DFT results

Crystal, Symmetry, Case, Method, Remark, Result
a free-standing (001) film of 4 cation layers cut from polar orthorhombic (Pca21) Hf0.5Zr0.5O2, -, "polar axis c, Hf and Zr in alternate planes, with 2 H2O taken up on each face per 26 Å² cell", r2SCAN+rVV10, not checked against measurements; it may have no barrier to the lower form; sensitive to the arrangement of H; only metastable; the k-mesh can miss a band edge, E_vac − E_CBM(bulk) at the positive polar face 0.22 eV; electron affinity of the P− face measured from the bulk E_C 0.79 eV
diffusion of the interstitial C along the coincidence interface of IrAl(110) with O-terminated α-quartz SiO2(0001), -, "commensurate 10:6 interface supercell, rotated 0°, SiO2 strained 1.4%/-0.6%", PBEsol, the same calculation in r2SCAN missed its lab check; an idealized interface, "E_m along [001] 2.59 eV; E_m along [1-10] 2.27 eV; migration barrier along the easiest direction, referenced to bulk 2.05 eV; migration barrier in the easiest direction minus the bulk's, plus the segregation energy -2.57 eV"
the reaction Al(CH3)3* → Al(CH3)2* + CH3* on Al-terminated RuAl(100) precovered with 5.6 Cl per nm², -, 1.07 nm² cell, rev-vdW-DF2, this method missed its lab check on clean surfaces' barriers; the search may have missed a lower arrangement of the layer, "reaction barrier measured from the adsorbed reactant 0.57 eV; E_a of the reverse step, with the products adsorbed apart as the reference 0.71 eV; transition-state energy referenced to the vapour-phase reactant -1.22 eV; ΔΔE_TS (covered − clean, each vs. gas phase) -0.68 eV"
initially bare monoclinic ZrO2 (-111) surface after exchanging 6.8 O nm⁻² for 2 Br apiece, -, in-plane supercell area: 1.33 nm2, r2SCAN+rVV10, "a rebuilt layer, which a real surface needn't reach", "E_HOMO of the slab's top half (vs. vacuum level) -7.28 eV; lowest unoccupied state in the upper half of the slab, referenced to the vacuum level -4.67 eV"
TiN(100) (clean surface), -, "O atom (bonded to W, and to Ti of the surface) of intact adsorbed WOCl4, adsorption density 0.86 nm⁻²", r2SCAN+rVV10, -, bonded O–W distance 1.79 Å; length of the O-Ti bond to the substrate 2.03 Å; vertical offset Δz from the highest non-H atom of the pre-adsorption surface 2.0 Å
monoclinic HfO2, -, "(Lu_Hf + Sc_Hf) complex, ground-state configuration in each charge state", r2SCAN, the pair may not be bound; not checked against measurements, "relaxation volume ΔV_rel of the -2 charge state, Fermi energy at the valence band edge 7.3 Å³; charge-state -2 relaxation volume, Fermi level pinned to the conduction band edge 5.5 Å³; linear strain dependence of the formation energy under in-plane biaxial tension on (001), defect charge -2, Fermi level pinned at the valence band edge -155 meV/%; ∂E_form/∂ε for [100] uniaxial loading with free lateral relaxation, tensile strain positive, charge -2, Fermi energy at the VBM -116 meV/%"
InN(000-1) with adsorbed H, -, "reaction Mg(C5H5)2(g) + H* → MgC5H5* + C5H6(g) (exchange with a surface group; the molecule's C atom bonds to the surface group's H atom, and the rest of the molecule stays on the surface) at a surface N atom, H-covered to 0.75 monolayer, 1.30 nm² periodic surface cell", rev-vdW-DF2//r2SCAN+rVV10, not checked against measurements, "precursor-state adsorption energy before reaction (negative = bound) -0.94 eV; overall reaction energy, from separated reactants to separated products 0.12 eV; ΔE_rxn from the separated reactants to the adsorbed products, prior to desorption 0.22 eV; desorption energy of the gas-phase product -0.10 eV"
wurtzite ZnO, -, "(Ag_Zn + Na_Zn) complex, charge 0, Cs symmetry, atom: the defect's Na, with 4 O as neighbours", PBEsol at r2SCAN's lattice, -, Einstein wavenumber ν̃_E in the stiffest direction with the remaining atoms held fixed 270 cm-1
C on Si's site with added H near the interface of nitrided SiO2 on the polar faces of 4H-SiC, -, "0.7 Å into the 4H-SiC from interface 1 (4H-SiC Si face (0001), SiO2 nitrided)", r2SCAN, one site in one model; the passivant doesn't stay bonded at the defect; not checked against measurements, passivation energy E_pass vs. H2 molecules at E_F = E_v + E_g/2 of 4H-SiC (exothermic if negative) -0.78 eV
HCOOH* dissociation to CHOH* and O* on Rh(111) with 1.9 preadsorbed methylcyclopentadienyl groups per nm², -, periodic surface cell of 1.57 square nanometres, optB88-vdW//rev-vdW-DF2, not checked against measurements, reaction energy with each species adsorbed separately 0.13 eV
YAl3N4, Cm, "vanadium (V, which isn't a vacancy) on Al's site, an ordered alloy, on the 2a site with 4 N neighbours at a mean 1.95 Å", HSE06, this method missed its lab check on levels, "zero-phonon energy for hole capture at a centre of charge 0 1.90 eV; lattice reorganization energy λ (h⁺ capture, initial q = 0) 0.78 eV; average phonon energy ⟨ħω⟩ for hole trapping at a defect of charge 0 79 meV; lower-bound Huang-Rhys factor for capture of a hole by the defect with charge 0 9.8; classical NMP hole-capture barrier (initial charge state 0) 0.40 eV; emission peak energy for radiative hole capture in charge state 0 1.12 eV"
amorphous 3:2:1 indium-gallium-zinc oxide, -, "O atom (bonded to 3 In and 1 Zn; 3.65 Å from the defect) at interstitial H (charge +1; as a hydroxyl; nearest metals In at 2.6 Å, In at 2.6 Å, Ga at 2.6 Å, Ga at 2.7 Å and In at 3.0 Å)", HSE06 on r2SCAN geometries, such values missed their lab check; a learned potential made the glass, ¹⁷O quadrupole coupling constant (C_Q) -1.60 MHz
initially bare MgO(100) surface at HBr coverage of 11.4 nm⁻², -, "reaction HBr(g) → HBr(surface, split or whole), in-plane supercell area: 1.41 nm2", r2SCAN+rVV10, "not checked against measurements; a rebuilt layer, which a real surface needn't reach", mean ΔE_rxn from 8.5 nm⁻² up to this coverage -0.66 eV
elementary step SiH3Cl* → SiH2Cl* + H* on CoSi2(111) (Si termination) with PF3 pre-adsorbed at 1.8 per nm², -, periodic surface cell of 1.12 square nanometres, rev-vdW-DF2, this method missed its lab check on clean surfaces' barriers; any barrier to entering the layer is left out; the saddle is mainly another motion than the bond's breaking; DFT didn't follow the whole path, transition-state energy referenced to the vapour-phase reactant 0.23 eV
polar orthorhombic (Pca21) HfO2 with Si on 3.12% of the cation sites and Ti on 3.12% of the cation sites, -, "stress-free, single Hf30SiTiO64 special quasirandom structure, collective polarization reversal through the nonpolar tetragonal intermediate", PBEsol, the same calculation in r2SCAN+rVV10 missed its lab check; the tetragonal structure is distorted; real films switch at far lower fields, "intrinsic coercive field from max. dE/dP along the path, forward switching 10.2 MV/cm; intrinsic coercive field for backward switching, from the steepest slope of the energy path 14.0 MV/cm"
zinc-blende Si0.5Ge0.5, -, "Zn_i, an ordered alloy, charge +1, spin 1/2, about Td symmetry, nucleus: Si with 4 Ge at 2.40 Å, 9.91 Å from the atom with the most spin, mean of 12 alike", HSE06, -, Voronoi spin population of the atom 0.005 electrons; integrated p spin density inside the atomic PAW sphere 0.001 electrons
H3O⁺-mediated Si–O bond hydrolysis in Si(OH)3–OSiH3 (SiO2 cluster model) in aqueous solution, -, "plus 6 explicit H2O, etchant conc. 1 M, proceeding associatively", ωB97M-V/C-PCM//B3LYP-D4, "this method missed its lab check; the change with temperature is unreliable; probably too high, as the hydronium must stay beside the bond", per-bond log10 TST rate (rate in s⁻¹) for 1 M etchant at T = 80 °C 0.0; per-bond log10 TST rate (rate in s⁻¹) for 1 M etchant at T = 160 °C 0.5
"intermediate 2 of the F⁻-induced Si-Si bond cleavage of SiF3-SiH2SiH3, a cluster model of silicon, in water", -, "3 further explicit waters, etchant at 1 mol/L, associative path; at this point: adduct", B3LYP-D4/C-PCM, -, d(Si–Si) for the bond to the leaving group 2.391 Å; internuclear separation R(Si–O) of the new bond 2.009 Å; ∠(new ligand–central atom–leaving group) 90 °
CoSi, P213, "B20 structure, in tension along [110], other stresses relaxed", r2SCAN, -, lateral strain normal to both the tensile axis and [001] at 1% elongation -0.2 %; lateral strain normal to both the tensile axis and [001] at 2.5% elongation -0.6 %; lateral strain normal to both the tensile axis and [001] at 5% elongation -1.2 %; lateral strain normal to both the tensile axis and [001] at 7.5% elongation -1.7 %; lateral strain normal to both the tensile axis and [001] at 10% elongation -2.3 %; lateral strain normal to both the tensile axis and [001] at 12.5% elongation -3.1 %
BAs (F-43m) with Ge on 3.12% of the As sites (1.1×10²¹ cm⁻³), -, "periodic array of neutral dopants, at the undoped r2SCAN lattice, no spin-orbit coupling", LAK on r2SCAN geometries, not checked against measurements, Fermi level position below the VBM in a rigid-band model of the undoped host with the same number of holes 0.386 eV; D(E_F) for rigid bands of the pure host at matched hole density 4.8e+21 per eV per cm³
isolated Ag adatom at the B-type step (triangular microfacet) on Ru(0001), -, -, PBEsol, the same calculation in r2SCAN+rVV10 missed its lab check on metal adatoms, "adatom adsorption energy at the lower step edge, referenced to the isolated atom (negative if bound) -3.361 eV"
shorted MIM capacitor with a wurtzite Al0.67Sc0.33N(0001) dielectric and Pt(111) electrodes, -, "8 cation planes thick, ordered alloy with zigzag chains of the rarer cation, fcc Pt strained to fit the film, abrupt single-domain model, with Ru in place of the metal of the electrode's first plane at its top interface", TASK on r2SCAN+rVV10 geometries, "not checked against measurements; an electrode reconstructed; such voltages were far off in lab checks, mostly with the wrong sign", "built-in voltage V_bi (top minus bottom electron barrier, D = 0) -0.37 V"
Mo2C, "Pbcn, orthorhombic", Pt_Mo, r2SCAN, -, net Bader charge of platinum -0.40 e; magnetic moment on the Pt atom 0 μ_B; relaxation volume ΔV_rel 0.6 Å³; shortest Pt-C interatomic distance 2.11 Å
amorphous In-Ga-Zn oxide (In:Ga:Zn = 5:1:6), -, "O atom (bonded to 2 In, 1 Ga and 1 Zn; 3.25 Å from the defect) at an O vacancy (charge 0; the missing O was bonded to 1 In and 3 Zn; nearest metals In at 1.8 Å, Zn at 1.9 Å, Zn at 2.1 Å, Zn at 2.7 Å and Zn at 3.7 Å)", HSE06 on r2SCAN geometries, such values missed their lab check; a learned potential made the glass, ¹⁷O quadrupole coupling constant (C_Q) 2.74 MHz